First-principles data

We ran r2SCAN+rVV10 on the MoC(112̄0) [P6̄m2]/La₄Ti₃O₁₂(0001) [R3̄] interface (remark: this method failed a lab check: work of separation) and found that its ideal work of separation is 2.16 J/m2.
We ran r2SCAN+rVV10 on Zr(0001)/YF₃(001) (remark: this method failed a lab check: a work of adhesion's change between two substrates) and found that its ideal work of separation is 1.26 J/m2, its W_adh (upper limit 2 × metal surface energy) is 1.26 J/m2 and its angle of contact is 111 °.
When the Co₂Al₉(001) [P2₁/c]/SiS₂(010) [Ibam] interface is calculated with r2SCAN+rVV10 (remark: this method failed a lab check: work of separation), the ideal work of separation is 0.47 J/m2.
When P-6m2 WN(0001) on Fm-3m Pd(111) is calculated with r2SCAN+rVV10, the ideal work of separation is 6.17 J/m2, the minimum distance across the interface d_min is 2.70 Å and the work function difference (WN minus Pd) is 0.14 eV.